When Si–O bond cleavage in SiF3-OSi(OH)2F (a cluster model of SiO2) by OH⁻ in aqueous solution (associative pathway, 3 additional explicit waters, etchant concentration 1 mol/L) is calculated with ωB97M-V/C-PCM//B3LYP-D4 (remark: this method missed its lab check; the change with temperature is unreliable), the log10 of the Eyring rate per bond in s⁻¹ (80 °C, 1 mol/L of etchant) is 0.8.
When the aqueous cleavage of the Y-O bond of Y(OH)F(H2O)-OY(OH)2(H2O) (a cluster model of Y2O3) by HF2⁻ (3 further explicit waters, etchant at 1 mol/L, a path on which the metal first binds the new group) is calculated with ωB97M-V/C-PCM//B3LYP-D4 (remark: this method missed its lab check; the change with temperature is unreliable; rough, as its top isn't a saddle; the metal has fewer neighbors than in many solids, so may react far more easily than its film; the metal may hold too few waters; ωB97M-V's barriers on metals are below measured ones; forms with a further bridge, which can be much lower, were left out), the log10 of the Eyring rate per bond in s⁻¹ (80 °C, 1 mol/L of etchant) is 2.3.